When a surface Zn atom (bonded to 3 S, and to O of the adsorbate; 2.0 Å below the adsorbate-free surface's top heavy atom) beside reacted O3 (split into 3 × O (on S and Zn)) on bare zinc-blende ZnS(110) (coverage 0.82 per nm²) is calculated with r2SCAN+rVV10 (remark: other products may be lower), the length of the shortest zinc–sulfur bond is 2.32 angstrom, the distance from Zn to its farthest bonded S neighbor is 2.35 angstrom and the interatomic distance of the Zn-O bond (substrate to adsorbate) is 1.99 angstrom.